| formula | space group | system | theory | remark | result |
|---|---|---|---|---|---|
| Ag3 F12 Sb1 | P$\bar{1}$ | neutral missing F atom (site 1 of 6), 32-site supercell | HSE06 | doubtful | calculated widest gap near the Fermi level 1.566 eV |
| Cu1 Nb2 | - | (001) surface slab, thickness of about 9 Å, with substitution of the outermost Nb by V | HSE06 | doubtful | work function 3.29 eV |